- delafossite silver chromite, Pb_Ag, 1 in 7: PBEsol (remark: not the ground state; doubtful: the moment doesn't fit the electron count, so bands are partly filled on this k-mesh) net μ_spin per cell 19.74 Bohr magnetons, maximum local spin moment 2.324 Bohr magnetons
- Sb4Se3Te3, P substituting for Te (site 3 of 3) in a sheet, 1 in 6: r2SCAN (remark: doubtful: the moment doesn't fit the electron count, so bands are partly filled on this k-mesh) net μ_spin per cell 0.555 Bohr magnetons, maximum local spin moment 0.050 Bohr magnetons
- Mg3H2Cl4 (space group I4/mmm, no. 139), neutral V_Mg (6-fold site), 36-atom cell: WC net μ_spin per cell 2 Bohr magnetons, maximum local spin moment 0.830 Bohr magnetons
- Al2AsSb (space group P3m1), Te substituting for As, 1 in 9: PBEsol (remark: doubtful) net μ_spin per cell 0.369 Bohr magnetons, maximum local spin moment 0.006 Bohr magnetons
- ordered Hf0.75Zr0.25S2 (space group C2/m, no. 12), neutral V_Hf (site 2 of 2), 24-atom cell: r2SCAN (remark: doubtful: the moment doesn't fit the electron count, so bands are partly filled on this k-mesh) net μ_spin per cell 3.439 Bohr magnetons, maximum local spin moment 0.379 Bohr magnetons
- ScRbO2 (space group P63/mmc, no. 194), Ca_Sc, under -4.5% of biaxial strain in the (0001) plane, 12.5% Ca: r2SCAN (remark: doubtful) net μ_spin per cell 0.000 Bohr magnetons, maximum local spin moment 0.000 Bohr magnetons
- Li3SbTe4 (space group P-43m, no. 215), neutral Te_Sb, 32-atom cell: PBE net μ_spin per cell 0.996 Bohr magnetons, maximum local spin moment 0.109 Bohr magnetons
- Co3O4 (space group I41/amd), In substituting for Co (6-fold site), 1 in 12: SCAN (remark: doubtful: a reported test of magnetic order or of stability may not show what is said of it) net μ_spin per cell 10 Bohr magnetons